With MACE-MPA-0 (machine-learned potential), we obtain for IrNiGe$_2$Si$_2$ (space group R$\bar{3}$m) a modulus of rigidity (Hill average) of 34.24 GPa, a Hill-averaged Young's modulus of 95.63 GPa, a C$_{11}$ of 186.3 GPa, a C$_{12}$ of 129.7 GPa, a C$_{13}$ of 134.1 GPa and a C$_{33}$ of 222.6 GPa.